Task: estimate the transition-state theory on optB88-vdW//r2SCAN+rVV10 result for the reaction [C8H17O3P]H* + Ru(EtCp)2 → [C8H17O3P]Ru(EtCp)* + EtCpH (Ru(EtCp)2 = bis(ethylcyclopentadienyl)ruthenium) at a full inhibitor layer of octylphosphonic acid (bound by OctPO3H2 → PC8H18O3* + ½ H2; 5.0 per nm²) on clean TiN(100) (1.78 nm² slab cell, gas phase at 10 Pa) (remark: not checked against measurements; from a constrained structure, not a true saddle; its electronic state is in doubt; with estimated vibrations).
Answer: log10 of the rate constant of the reaction from the adsorbed state in s⁻¹ (250 °C) -64.6

Q: What does optB88-vdW//r2SCAN+rVV10 give for dicarbonyl(cyclopentadienyl)cobalt adsorbed on a full inhibitor layer of acetic acid (bound by AcOH → C2H3O2* + ½ H2; 7.6 per nm²) on clean Ru(0001) surface (cell footprint 1.57 nm²) (remark: not checked against measurements)?
A: The molecular adsorption energy (negative if bound) is -0.57 eV.

Q: What does rev-vdW-DF2//r2SCAN+rVV10 give for MoCl5 adsorbed on a full inhibitor layer of butylphosphonic acid (bound by BuPO3H2 → PC4H10O3* + H*; 2.8 per nm²), less one molecule per cell, on native oxide of Co metal (wurtzite CoO(0001) model, 5.7 bridging OH groups per nm²) (cell footprint 1.40 nm²) (remark: not checked against measurements; includes a rearrangement of the surface; its electronic state is in doubt; this method nearly closes the oxide's gap)?
A: The molecular adsorption energy (negative if bound) is -1.65 eV.

Task: estimate the rev-vdW-DF2//r2SCAN+rVV10 result for the reaction Ru(CO)3(dmbd·H)* + H2 → RuH(CO)3* + dmbd·H2 on amorphous WO3 with 4.1 OH per nm² (a model of tungsten's native oxide), carrying the product of O-H* + Ru(dmbd)(CO)3 → O-Ru(CO)3(dmbd·H)* (cell footprint 1.46 nm²) (remark: not checked against measurements; one patch of a glass that a learned potential made).
Answer: reaction energy (from the separated reactants to the separated products) -0.05 eV

Q: What does transition-state theory on rev-vdW-DF2//r2SCAN+rVV10 give for the reaction MoO2Cl2 → MoO2Cl2* (between the inhibitors) at a full inhibitor layer of butanethiol (bound by BuSH → C4H9S* + H*; 4.4 per nm²), less one molecule per cell, on bare NiSi(010), in the setting Pnma, whose b is the shortest axis (1.13 nm² cell, gas at 10 Pa) (remark: not checked against measurements; from a constrained structure, not a true saddle; the reference layer relaxed to a lower form; the slab has a lower form; the top may be a constrained point on the way into the layer; with estimated vibrations)?
A: The log10 of the rate constant of the reaction from the adsorbed state in s⁻¹ (400 °C) is 8.7.

Q: What does RPBE//r2SCAN+rVV10 give for the reaction C8H10N* + H2 → PhNMe2 + H* at a full inhibitor layer of N,N-dimethylaniline (bound by PhNMe2 → C8H10N* + ½ H2; 2.0 per nm²) on clean Mo(110) surface (cell footprint 1.54 nm²) (remark: r2SCAN+rVV10 missed its lab check on layers' densities and losses)?
A: The activation barrier (from the adsorbed state) is 0.73 eV, the transition-state energy (relative to the separated reactants) is 0.78 eV, the largest barrier from a minimum on the path itself is 1.67 eV, the reaction energy (from the separated reactants to the adsorbed products) is -0.32 eV, the reaction energy (from the separated reactants to the separated products) is -0.56 eV and the desorption energy of the gaseous product is -0.24 eV.

Task: estimate the r2SCAN+rVV10 result for H2 adsorbed on Cu2O(100), 5.6 bridging OH per nm², as native-oxide model for Cu, with O-WCl4* from WCl5 + O-H* → O-WCl4* + HCl (cell footprint 1.43 nm²).
Answer: change in the cell's dipole moment on adsorption (positive if its positive end points outward) 0.10 e Å, zero-point correction to the adsorption energy 0.11 eV and harmonic entropy of adsorption (250 °C, 1 bar) -101 J/(mol K)

Task: estimate the transition-state theory on rev-vdW-DF2//r2SCAN+rVV10 result for the reaction O-H* + InMe3 → O-InMe2* + CH4 (InMe3 = trimethylindium) at a full inhibitor layer of aniline (bound by aniline + OH* → C6H6N* + H2O; 4.5 per nm²), less one molecule per cell, on a-Al2O3 with a surface OH coverage of 7.2 per nm² (1.11 nm² slab cell, gas phase at 10 Pa) (remark: not checked against measurements; one patch of a glass that a learned potential made; the slab has a lower form; with estimated vibrations).
Answer: Arrhenius activation energy of the reaction from the adsorbed state (250 °C) 1.34 eV, log10 of the rate constant of the reaction from the adsorbed state in s⁻¹ (250 °C) 0.2, log10 of the reverse rate constant in s⁻¹ (250 °C) -3.2 and log10 of the reaction probability per collision (250 °C) -11.4